1. w-Al₀.₆₇Sc₀.₃₃N with Be at 6.25% of the metal sites and charge-balancing vacancies at 2.08% of the N sites, zero pressure, single Al₂₉Sc₁₆Be₃N₄₇ SQS realization, lowest switching path found with all atoms free to move independently, 48 f.u.: HSE06 on r²SCAN+rVV10 geometries calculated band gap (at the transition state) 3.06 eV
2. HfO₂:Sr (3.12 cat%) in the monoclinic P21/c phase with compensating V_O on 1.56% of sites, Hf₃₁SrO₆₃ SQS supercell, one configuration, matched to the polar phase's (001) plane at 0% biaxial strain, own lowest-energy orientation: HSE06 on r²SCAN+rVV10 geometries (remark: not checked against measurements) calculated band gap (counting any defect levels) 5.46 eV
3. coherent rutile TiO₂/HfO₂ multilayer with periodic (100) stacking, 3 + 3 cation layers per period, relaxed at zero stress, P2: PBEsol (remark: not checked against measurements) calculated band gap 2.30 eV
4. Mg-Hf co-doped wurtzite AlN with 8.33% Mg and 8.33% Hf on the cation sites, (0001) growth plane, -3% biaxial strain, disorder represented by a single quasi-random Al₄₀Mg₄Hf₄N₄₈ supercell: PBEsol (remark: the same calculation in HSE06 missed its lab check) calculated band gap (counting any defect levels) 2.71 eV